Simulation summary

Calculations on C25H32F6NO2PRu in P1 with r2SCAN+rVV10 yield an avg. Bader vol. (N) of 13.5 Å³, an avg. Bader vol. (H) of 6.3 Å³, an avg. Bader vol. (Ru) of 16.2 Å³, an avg. Bader vol. (C) of 9.6 Å³, an avg. Bader vol. (P) of 2.2 Å³ and an avg. Bader vol. (O) of 16.2 Å³. With r²SCAN, we obtain for Y4O4S3 in Amm2 an elastic constant C11 of 195 GPa, an elastic constant C12 of 59.5 GPa, an elastic constant C13 of 55.8 GPa, an elastic constant C22 of 217 GPa, an elastic constant C23 of 61.1 GPa and an elastic constant C33 of 159 GPa. Calculations on TaNb5C4 in C2/m with r²SCAN yield a real dielectric function ε1(633 nm) of 4.6 and an imaginary permittivity ε″ at 633 nm of 22. With r²SCAN, we obtain for SrCrPa2O8 in Cmmm a Cr–O nearest-neighbor distance of 1.90 Å, a Pa–O nearest-neighbor distance of 2.14 Å and a Sr–O nearest-neighbor distance of 2.33 Å.